DFT results

According to PBEsol, La/Al co-substituted Sr4Ti3O10 (Ruddlesden-Popper phase, 2 La replacing Sr and 2 Al replacing Ti in 2 f.u.) (lowest arrangement found, stress-free, space group P1, the ideal Ruddlesden-Popper cell's axes a ≤ b) (remark: the same calculation in PBEsol on the r2SCAN+rVV10 structure missed its lab check) has an optical dielectric constant along the a axis of 5.19, an electronic dielectric constant ε∞ along b of 5.19 and a high-frequency relative permittivity parallel to the c axis of 4.99. According to PBEsol on r2SCAN+rVV10 geometries, a rocksalt-structured SrO/BaO superlattice with (001) interfaces (3/1 cation-plane stacking, stress-free, P4/mmm, pseudocubic a ≤ b) (remark: this method missed its lab check) has an optical dielectric constant along the a axis of 3.98, an electronic dielectric constant ε∞ along b of 3.98 and a high-frequency relative permittivity parallel to the c axis of 3.97. At the PBEsol on r2SCAN+rVV10 geometries level, anatase TiO2 with 2 Ga for Ti and 1 Mo for Ti in 16 formula units (lowest arrangement found, stress-free, space group P-4m2, the ideal anatase cell's axes a ≤ b) (remark: this method missed its lab check) shows an optical dielectric constant along the a axis of 6.54, an electronic dielectric constant ε∞ along b of 6.54 and a high-frequency relative permittivity parallel to the c axis of 6.06. At the PBEsol on r2SCAN+rVV10 geometries level, perovskite BaSnO3 ((001) film at +2% biaxial strain, space group P4/mmm, pseudocubic axes a ≤ b) (remark: this method missed its lab check) shows an optical dielectric constant along the a axis of 5.22, an electronic dielectric constant ε∞ along b of 5.22 and a high-frequency relative permittivity parallel to the c axis of 5.12. At the PBEsol on r2SCAN+rVV10 geometries level, rutile TiO2 with 1 Ga for Ti and 1 Sb for Ti in 8 formula units (lowest arrangement found, stress-free, space group Imm2, the ideal rutile cell's axes a ≤ b) (remark: this method missed its lab check) shows an optical dielectric constant along the a axis of 6.34, an electronic dielectric constant ε∞ along b of 6.34 and a high-frequency relative permittivity parallel to the c axis of 7.41. According to PBEsol, TiO2:Ta (anatase, 4 Ta in place of Ti plus 1 vacant Ti site per 12 f.u.) (most favorable arrangement found, P1 symmetry, no external stress, a ≤ b in the ideal anatase frame) (remark: the same calculation in PBEsol on the r2SCAN+rVV10 structure missed its lab check) has an optical dielectric constant along the a axis of 6.03, an electronic dielectric constant ε∞ along b of 5.98 and a high-frequency relative permittivity parallel to the c axis of 5.55. According to LDA, TiO2 in the rutile structure with Al on 2 of the Ti sites and 1 O site left vacant in 16 formula units (lowest arrangement found, (101) film clamped to the lattice of IrO2, space group Cm, the ideal rutile cell's axes) (remark: the same calculation in PBEsol on the r2SCAN+rVV10 structure missed its lab check; the rutile cell can't hold a distortion that may lower it; functionals give different space groups; for one orientation of the dopants) has an optical dielectric constant along the a axis of 6.40, an electronic dielectric constant ε∞ along b of 6.21 and a high-frequency relative permittivity parallel to the c axis of 7.72. At the r2SCAN+rVV10 level, rutile TiO2 with 1 Al for Ti and 1 Ta for Ti in 8 formula units (lowest arrangement found, (110) film clamped to the lattice of IrO2, space group Cm, the ideal rutile cell's axes a ≤ b) (remark: not checked against measurements; for one orientation of the dopants; from finite fields, so perhaps 2-3% low) shows an optical dielectric constant along the a axis of 5.78, an electronic dielectric constant ε∞ along b of 5.78 and a high-frequency relative permittivity parallel to the c axis of 6.37. According to PBEsol on r2SCAN+rVV10 geometries, anatase TiO2 (stress-free, space group I41/amd, the ideal anatase cell's axes a ≤ b) (remark: this method missed its lab check) has an optical dielectric constant along the a axis of 6.87, an electronic dielectric constant ε∞ along b of 6.87 and a high-frequency relative permittivity parallel to the c axis of 6.28. At the LDA level, Ta/N co-substituted rutile TiO2 (1 Ti-site Ta and 1 O-site N per 16 f.u.) (space group Cm, lowest-energy configuration sampled, fully relaxed at zero pressure, a ≤ b in the parent rutile frame) (remark: the same calculation in PBEsol on the r2SCAN+rVV10 structure missed its lab check) shows an optical dielectric constant along the a axis of 7.46, an electronic dielectric constant ε∞ along b of 7.46 and a high-frequency relative permittivity parallel to the c axis of 8.83.